Simulation summary

We ran DFT-r2SCAN on Al_Si-P_Si in hafnium silicate (I4₁/amd) (charge 0) (remark: such values missed their lab check) and found that its initial-state O 1s core-level binding energy shift relative to the pristine crystal for an atom 1.8 Å from the defect center is 0.95 eV, its initial-state O 1s core-level binding energy shift relative to the pristine crystal for an atom 1.9 Å from the defect center is -0.76 eV, its mean initial-state O 1s binding energy shift of 2 atoms at 2.0 Å from the defect centre, relative to the pristine crystal is 0.96 eV, its mean initial-state O 1s binding energy shift of 2 atoms at 2.1 Å from the defect centre, relative to the pristine crystal is -0.80 eV, its initial-state O 1s core-level binding energy shift relative to the pristine crystal for an atom 3.3 Å from the defect center is 0.99 eV and its initial-state O 1s core-level binding energy shift relative to the pristine crystal for an atom 3.5 Å from the defect center is -0.83 eV. We ran DFT-r2SCAN on C_Al-La_Al in sapphire (aluminum oxide) (charge -1) (remark: such values missed their lab check) and found that its initial-state O 1s core-level binding energy shift relative to the pristine crystal for an atom 1.1 Å from the defect center is 0.98 eV, its initial-state O 1s core-level binding-energy shift relative to the perfect crystal (single atom 2.3 Å from the defect center, lower value of the 2 inequivalent sites at that distance) is -1.72 eV, its initial-state O 1s core-level shift (CLS, binding-energy scale) from pristine bulk for one atom in the shell 2.3 Å from the defect center, higher in value of the shell's 2 site classes is -1.15 eV, its initial-state O 1s core-level binding energy shift relative to the pristine crystal for an atom 2.6 Å from the defect center is -0.79 eV, its initial-state O 1s core-level binding energy shift relative to the pristine crystal for an atom 2.7 Å from the defect center is 1.56 eV and its initial-state O 1s core-level binding-energy shift relative to the perfect crystal (single atom 2.8 Å from the defect center, lower value of the 2 inequivalent sites at that distance) is -0.99 eV. When Sc on Hf's site next to interstitial Li in monoclinic HfO2 (P21/c) (charge 0) is calculated with DFT-r2SCAN (remark: such values missed their lab check), the initial-state O 1s core-level binding energy shift relative to the pristine crystal for an atom 3.2 Å from the defect center is -0.13 eV, the initial-state O 1s core-level binding energy shift relative to the pristine crystal for an atom 3.6 Å from the defect center is 0.00 eV and the initial-state O 1s core-level binding energy shift relative to the pristine crystal for an atom 5.4 Å from the defect center is 0.14 eV. We ran DFT-r2SCAN on Al_Hf-Y_Hf in ordered Hf₀.₅Zr₀.₅O₂ (Pc) (polar orthorhombic phase, Hf and Zr in alternate (001) planes, charge -2) (remark: such values missed their lab check) and found that its initial-state O 1s core-level binding energy shift relative to the pristine crystal for an atom 3.2 Å from the defect center is -0.53 eV, its initial-state O 1s core-level binding-energy shift relative to the perfect crystal (single atom 3.4 Å from the defect center, lower value of the 2 inequivalent sites at that distance) is -0.44 eV, its initial-state O 1s core-level shift (CLS, binding-energy scale) from pristine bulk for one atom in the shell 3.4 Å from the defect center, higher in value of the shell's 2 site classes is -0.20 eV, its initial-state O 1s core-level binding-energy shift relative to the perfect crystal (single atom 3.5 Å from the defect center, lower value of the 2 inequivalent sites at that distance) is -0.83 eV, its initial-state O 1s core-level shift (CLS, binding-energy scale) from pristine bulk for one atom in the shell 3.5 Å from the defect center, higher in value of the shell's 2 site classes is -0.45 eV and its initial-state O 1s core-level binding energy shift relative to the pristine crystal for an atom 3.9 Å from the defect center is -0.49 eV. When Al_Zr-Ga_Zr in monoclinic zirconium dioxide (charge -2) is calculated with DFT-r2SCAN (remark: such values missed their lab check), the initial-state O 1s core-level binding energy shift relative to the pristine crystal for an atom 1.2 Å from the defect center is -0.95 eV, the initial-state O 1s core-level binding-energy shift relative to the perfect crystal (single atom 2.1 Å from the defect center, lower value of the 2 inequivalent sites at that distance) is -0.60 eV, the initial-state O 1s core-level shift (CLS, binding-energy scale) from pristine bulk for one atom in the shell 2.1 Å from the defect center, higher in value of the shell's 2 site classes is -0.36 eV, the initial-state O 1s core-level binding energy shift relative to the pristine crystal for an atom 2.4 Å from the defect center is -0.46 eV, the initial-state O 1s core-level binding energy shift relative to the pristine crystal for an atom 2.7 Å from the defect center is -0.40 eV and the initial-state O 1s core-level binding-energy shift relative to the perfect crystal (single atom 2.9 Å from the defect center, lower value of the 2 inequivalent sites at that distance) is -0.51 eV. When Al_La-N_O in A-lanthana (charge -1, on the O site with 4 La at 2.37 to 2.45 Å) is calculated with DFT-r2SCAN (remark: such values missed their lab check), the initial-state O 1s core-level binding energy shift relative to the pristine crystal for an atom 4.3 Å from the defect center is -0.41 eV. We ran DFT-r2SCAN on Mg on Ga's site next to Si on Ga's site in β-Ga2O3 (C2/m) (charge 0, on the Ga site with 6 O at 1.94 to 2.07 Å and the Ga site with 4 O at 1.84 to 1.87 Å) (remark: such values missed their lab check) and found that its initial-state O 1s core-level binding energy shift relative to the pristine crystal for an atom 3.1 Å from the defect center is -0.76 eV, its initial-state O 1s core-level binding energy shift relative to the pristine crystal for an atom 3.2 Å from the defect center is -0.50 eV and its initial-state O 1s core-level binding energy shift relative to the pristine crystal for an atom 3.6 Å from the defect center is -0.58 eV.